Computed values

When intermetallic Rh2RuAl4 (R3m, rhombohedral) (-1% biaxial strain parallel to (0001)) is calculated with r2SCAN+rVV10 (remark: doubtful: the average over energy may be far from the value at the Fermi level itself, and can even change the other way), the density of states within about 0.2 eV of the Fermi level is 0.538 states/eV per atom.